Crystal; Case; Functional; Remark; out-of-plane IR intensity per cell [km/mol]
SiO₂(101) (α-cristobalite, 4.9 single silanols/nm²); "band of the O-H stretch of weakly hydrogen-bonded OH bonded to Si (the lower in wavenumber of 2 such; 2 modes per cell) at the reacting site before the step O-SiMe3* + Sn(NMe2)4 → O-Sn(NMe2)3* + SiMe3(NMe2) (earlier: SiMe3(NMe2) binds at O-H and loses NMe2 as HNMe2), slab model with a cell area of 1.6 nm²"; r²SCAN+rVV10; not checked against measurements; 31